Computed values

At the DFT (r2SCAN) level, LuGa2 (space group P6/mmm) shows a D_calc of 8.86 g/cm³, a ΔE vs. competing phases of -27 meV per atom, a cohesive energy per atom of 3.97 eV per atom and a D(E_F) of 0.33 per eV per atom.

According to DFT (r2SCAN), SrHgPb (space group P63/mmc) has a D_calc of 8.55 g/cm³, a ΔE vs. competing phases of 46 meV per atom, a cohesive energy per atom of 2.24 eV per atom and a D(E_F) of 0.14 per eV per atom.

According to DFT (r2SCAN), ScBO3 (scandium orthoborate) (space group Cmc21) has a D_calc of 3.00 g/cm³ and a cohesive energy per atom of 6.93 eV per atom. As measured, ScBO3 (calcite type, R-3c) has a density of 3.45 g/cm³.

At the DFT (r2SCAN) level, Rh2B3 (space group P63/mmc) shows a D_calc of 8.12 g/cm³, a ΔE vs. competing phases of 195 meV per atom, a cohesive energy per atom of 6.04 eV per atom and a D(E_F) of 0.39 per eV per atom.